Calculated properties

* tetragonal In2 N1 P1 [P4̄m2]: WC (remark: doubtful: it includes the strain energy of another functional's geometry) alloy formation enthalpy from the F4̄3m parent compounds InP and InN 143.8 meV per atom